DFT results

Crystal & Space group & Case & experiment & Theory & Remark & Result \\
\hline
tetragonal Cs₄RbCl₃Br₂ & P4/mmm, No. 123 & - & - & PBE & - & E_form -1.91 eV atom⁻¹ \\
ScSb₃Te₆ & - & nanosheet & - & PBEsol & doubtful: it includes the strain energy of another functional's geometry & E_form -0.34 eV atom⁻¹ \\
monoclinic NbInS₂Se₂ & Pm, No. 6 & +1.5% [001] uniaxial strain & - & PBE+D3(BJ) & - & total energy per atom referenced to zero strain 0.789 meV atom⁻¹; uniaxial stress (tension positive) 0.808 GPa \\
open-framework elemental silicon (Si24) & - & 2 GPa & Si (phase not stated) at ambient pressure: electron mass 0.19 m_e (lowest value of the anisotropic mass) & GLLB-SC & - & conduction-band effective mass 0.30 mₑ \\